DFT (r2SCAN) run on orthorhombic La2Pt9Al in No. 65 finished: occupation n_5d per La atom = 2.0, La 5d-band center vs. E_F (occupied states) = -3.33 eV, occupation n_4f per La atom = 0.2, La 4f-band center vs. E_F (occupied states) = -2.27 eV, occupation n_5d per Pt atom = 9.0, Pt 5d-band center vs. E_F (occupied states) = -3.31 eV
DFT (r2SCAN) run on Ni9IrGa2 in P4/mmm finished: occupation n_3d per Ni atom = 8.8, Ni 3d-band center vs. E_F (occupied states) = -2.18 eV, occupation n_5d per Ir atom = 8.1, Ir 5d-band center vs. E_F (occupied states) = -3.68 eV, occupation n_4s per Ga atom = 1.3, Ga 4s-band center vs. E_F (occupied states) = -7.69 eV
DFT (r2SCAN) run on hexagonal HfCoGa in No. 189 finished: occupation n_4p per Ga atom = 2.4, Ga 4p-band center vs. E_F (occupied states) = -3.05 eV
r2SCAN+U+rVV10 run on tetragonal Cs2CuCdBr6 in No. 139 finished: occupation n_5p per Cs atom = 6.0, Cs 5p-band center vs. VBM (occupied states) = -6.73 eV, occupation n_3d per Cu atom = 9.5, Cu 3d-band center vs. VBM (occupied states) = -3.42 eV, occupation n_4d per Cd atom = 10, Cd 4d-band center vs. VBM (occupied states) = -7.73 eV
DFT (r2SCAN) run on hexagonal La2NiPdAs2 in No. 187 finished: occupation n_4d per Pd atom = 9.2, Pd 4d-band center vs. E_F (occupied states) = -3.67 eV, occupation n_4s per As atom = 1.5, As 4s-band center vs. E_F (occupied states) = -11.40 eV, occupation n_4p per As atom = 3.8, As 4p-band center vs. E_F (occupied states) = -3.40 eV
r2SCAN+rVV10 run on triclinic C4H20B6N2O14 in No. 2 finished: occupation n_2p per C atom = 2.9, C 2p-band center vs. VBM (occupied states) = -4.58 eV, occupation n_1s per H atom = 0.5, H 1s-band center vs. VBM (occupied states) = -5.45 eV, occupation n_2p per B atom = 1.1, B 2p-band center vs. VBM (occupied states) = -5.03 eV
r2SCAN+rVV10 run on rhombohedral Tl3PaPu3Se8 in No. 166 finished: occupation n_6d per Pu atom = 2.0, occupation n_5f per Pu atom = 5.3, Pu 5f-band center vs. VBM (occupied states) = -1.15 eV, occupation n_4p per Se atom = 4.4, Se 4p-band center vs. VBM (occupied states) = -3.05 eV
DFT (r2SCAN) run on monoclinic Ce2NpHfN6 in No. 14 finished: occupation n_5d per Ce atom = 1.7, Ce 5d-band center vs. VBM (occupied states) = -2.74 eV, occupation n_4f per Ce atom = 0.9, Ce 4f-band center vs. VBM (occupied states) = -1.27 eV, occupation n_6d per Np atom = 1.8, Np 6d-band center vs. VBM (occupied states) = -3.16 eV
r2SCAN+U run on orthorhombic TlCdVF6 in No. 74 finished: occupation n_6s per Tl atom = 1.9, Tl 6s-band center vs. VBM (occupied states) = -3.44 eV, occupation n_6p per Tl atom = 0.3, Tl 6p-band center vs. VBM (occupied states) = -4.83 eV, occupation n_4d per Cd atom = 10, Cd 4d-band center vs. VBM (occupied states) = -7.77 eV
DFT (r2SCAN) run on monoclinic Y2ZnPtO6 in No. 14 finished: occupation n_4d per Y atom = 1.2, Y 4d-band center vs. VBM (occupied states) = -3.78 eV, occupation n_3d per Zn atom = 9.9, Zn 3d-band center vs. VBM (occupied states) = -5.16 eV, occupation n_5d per Pt atom = 7.7, Pt 5d-band center vs. VBM (occupied states) = -3.78 eV
DFT (r2SCAN) run on orthorhombic Sr6SnGe2 in No. 71 finished: occupation n_5s per Sn atom = 1.8, Sn 5s-band center vs. E_F (occupied states) = -6.81 eV, occupation n_5p per Sn atom = 4.1, Sn 5p-band center vs. E_F (occupied states) = -1.47 eV, occupation n_4s per Ge atom = 1.7, Ge 4s-band center vs. E_F (occupied states) = -7.74 eV
r2SCAN+rVV10 run on monoclinic Nb2PtSe6 in No. 12 finished: occupation n_5d per Pt atom = 8.4, Pt 5d-band center vs. E_F (occupied states) = -3.95 eV, occupation n_4d per Nb atom = 4.0, Nb 4d-band center vs. E_F (occupied states) = -2.88 eV, occupation n_4p per Se atom = 4.3, Se 4p-band center vs. E_F (occupied states) = -3.14 eV
DFT (r2SCAN) run on hexagonal Sc8NiIn3 in No. 186 finished: occupation n_5p per In atom = 2.9, In 5p-band center vs. E_F (occupied states) = -2.09 eV
DFT (r2SCAN) run on TaNbRhAu in P4mm finished: occupation n_5d per Ta atom = 3.8, Ta 5d-band center vs. E_F (occupied states) = -2.85 eV, occupation n_4d per Nb atom = 4.3, Nb 4d-band center vs. E_F (occupied states) = -2.58 eV, occupation n_4d per Rh atom = 8.3, Rh 4d-band center vs. E_F (occupied states) = -2.92 eV
r2SCAN+rVV10 run on monoclinic Cs3Ce2PuTe6 in No. 12 finished: occupation n_5p per Cs atom = 6.0, Cs 5p-band center vs. VBM (occupied states) = -9.14 eV, occupation n_5d per Ce atom = 1.7, occupation n_4f per Ce atom = 1.2, Ce 4f-band center vs. VBM (occupied states) = -0.15 eV, occupation n_6d per Pu atom = 2.0
DFT (r2SCAN) run on TiCr3Ge2C2 in P3m1 finished: occupation n_4p per Ge atom = 2.8, Ge 4p-band center vs. E_F (occupied states) = -3.58 eV, occupation n_2p per C atom = 3.3, C 2p-band center vs. E_F (occupied states) = -4.41 eV
r2SCAN+U run on orthorhombic potassium trifluoromanganate in No. 62 finished: occupation n_3p per K atom = 6.0, K 3p-band center vs. VBM (occupied states) = -12.36 eV, occupation n_3d per Mn atom = 5.2, Mn 3d-band center vs. VBM (occupied states) = -1.56 eV, occupation n_2p per F atom = 5.8, F 2p-band center vs. VBM (occupied states) = -4.09 eV
DFT (r2SCAN) run on monoclinic gadolinium disilicate in No. 14 finished: occupation n_5d per Gd atom = 1.1, Gd 5d-band center vs. VBM (occupied states) = -2.69 eV, occupation n_4f per Gd atom = 7.1, Gd 4f-band center vs. VBM (occupied states) = -1.99 eV, occupation n_3p per Si atom = 0.9, Si 3p-band center vs. VBM (occupied states) = -3.86 eV
DFT (r2SCAN) run on TiV5Ir2 in P-4m2 finished: occupation n_3d per Ti atom = 3.0, Ti 3d-band center vs. E_F (occupied states) = -1.89 eV, occupation n_3d per V atom = 3.9, V 3d-band center vs. E_F (occupied states) = -1.77 eV, occupation n_5d per Ir atom = 7.8, Ir 5d-band center vs. E_F (occupied states) = -3.81 eV
r2SCAN+rVV10 run on CrTiV2O10 in P-4m2 finished: occupation n_3d per Cr atom = 3.9, Cr 3d-band center vs. VBM (occupied states) = -4.56 eV, occupation n_3d per Ti atom = 2.0, Ti 3d-band center vs. VBM (occupied states) = -2.66 eV, occupation n_3d per V atom = 2.9, V 3d-band center vs. VBM (occupied states) = -3.60 eV
DFT (r2SCAN) run on tetragonal Ir2CrGa in No. 123 finished: occupation n_4p per Ga atom = 2.3, Ga 4p-band center vs. E_F (occupied states) = -5.16 eV
DFT (r2SCAN) run on K3NpZr2S6 in C2/m finished: occupation n_3p per K atom = 6.0, K 3p-band center vs. E_F (occupied states) = -15.42 eV, occupation n_6d per Np atom = 2.2, occupation n_5f per Np atom = 4.1, Np 5f-band center vs. E_F (occupied states) = -1.41 eV, occupation n_4d per Zr atom = 2.7
DFT (r2SCAN) run on cubic BaPd3Rh4O12 in No. 204 finished: occupation n_5p per Ba atom = 5.8, Ba 5p-band center vs. E_F (occupied states) = -11.03 eV, occupation n_4d per Pd atom = 8.3, Pd 4d-band center vs. E_F (occupied states) = -2.54 eV, occupation n_4d per Rh atom = 7.2, Rh 4d-band center vs. E_F (occupied states) = -3.11 eV
DFT (r2SCAN) run on NdNiGe2 in Cmcm finished: occupation n_5d per Nd atom = 2.3, Nd 5d-band center vs. E_F (occupied states) = -2.69 eV, occupation n_3d per Ni atom = 8.9, Ni 3d-band center vs. E_F (occupied states) = -2.28 eV, occupation n_4s per Ge atom = 1.4, Ge 4s-band center vs. E_F (occupied states) = -9.03 eV
DFT (r2SCAN) run on CoBiAs in P21/c finished: occupation n_3d per Co atom = 8.0, Co 3d-band center vs. E_F (occupied states) = -1.86 eV, occupation n_6s per Bi atom = 1.8, Bi 6s-band center vs. E_F (occupied states) = -11.04 eV, occupation n_6p per Bi atom = 3.1, Bi 6p-band center vs. E_F (occupied states) = -3.22 eV
DFT (r2SCAN) run on tetragonal TmNi2Si2 in No. 139 finished: occupation n_5d per Tm atom = 2.3, Tm 5d-band center vs. E_F (occupied states) = -3.10 eV, occupation n_3d per Ni atom = 8.9, Ni 3d-band center vs. E_F (occupied states) = -2.42 eV, occupation n_3p per Si atom = 3.1, Si 3p-band center vs. E_F (occupied states) = -3.82 eV
r2SCAN+U run on monoclinic manganomanganic oxide in No. 12 finished: occupation n_3d per Mn atom = 5.0, Mn 3d-band center vs. VBM (occupied states) = -3.64 eV, occupation n_2p per O atom = 5.1, O 2p-band center vs. VBM (occupied states) = -4.17 eV
r2SCAN+rVV10 run on monoclinic CuAuTe4 in No. 13 finished: occupation n_3d per Cu atom = 9.7, Cu 3d-band center vs. E_F (occupied states) = -2.70 eV, occupation n_5d per Au atom = 9.5, Au 5d-band center vs. E_F (occupied states) = -5.05 eV, occupation n_5s per Te atom = 1.9, Te 5s-band center vs. E_F (occupied states) = -11.64 eV
DFT (r2SCAN) run on hexagonal lanthanum indium oxide in No. 194 finished: occupation n_5p per In atom = 0.7, In 5p-band center vs. VBM (occupied states) = -2.26 eV, occupation n_2p per O atom = 4.9, O 2p-band center vs. VBM (occupied states) = -1.30 eV
DFT (r2SCAN) run on tetragonal Ti2MnGe2 in No. 127 finished: occupation n_3d per Ti atom = 3.0, Ti 3d-band center vs. E_F (occupied states) = -1.74 eV, occupation n_3d per Mn atom = 5.7, Mn 3d-band center vs. E_F (occupied states) = -2.60 eV, occupation n_4s per Ge atom = 1.4, Ge 4s-band center vs. E_F (occupied states) = -9.46 eV
DFT (r2SCAN) run on Ba3Ga2Ge4O14 in P321 finished: occupation n_4s per Ge atom = 0.6, Ge 4s-band center vs. VBM (occupied states) = -7.83 eV, occupation n_4p per Ge atom = 1.0, Ge 4p-band center vs. VBM (occupied states) = -4.66 eV, occupation n_2p per O atom = 5.1, O 2p-band center vs. VBM (occupied states) = -2.58 eV
DFT (r2SCAN) run on trigonal Li13Sn5 in No. 164 finished: occupation n_5s per Sn atom = 1.5, Sn 5s-band center vs. E_F (occupied states) = -7.21 eV, occupation n_5p per Sn atom = 3.8, Sn 5p-band center vs. E_F (occupied states) = -1.89 eV